Simulation summary

r2SCAN+D3(BJ) gives SbSI (space group No. 62) (remark: doubtful) a hole conductivity effective mass (directional harmonic mean) of 0.606 m₀. mBJ predicts that scandium aluminum oxide (ScAl3O6) (space group No. 8) (+3.6% biaxial strain parallel to (100), zero out-of-plane strain) (remark: doubtful) has a hole conductivity effective mass (directional harmonic mean) of 4.195 m₀. rigid-ion Morse (force field) predicts that ordered Ge0.25Si0.75O2 (space group No. 5) ((100)-plane biaxial strain: -1.6%) has a volume per atom of 14.0 Å^3/atom. PBE predicts that zinc titanium hydride (ZnTiH6) (space group No. 166) (pressurized to 20 GPa) has a mean density of states in a window of roughly ±0.2 eV centred on E_F of 0.168 states/eV per atom.